1. Ba3Lu4O9 in R3: r²SCAN formation energy from the elements -3.5 eV per atom
2. L12 Ni3Pd in Pm-3m: SevenNet-0 (machine-learned potential) formation energy from the elements 0.1 eV per atom
3. Nb2CuAg3 in P-6m2: PBEsol formation energy from the elements 0.2 eV per atom
4. Ti2TaW3 in Cmmm: AM05 formation energy from the elements 0.0 eV per atom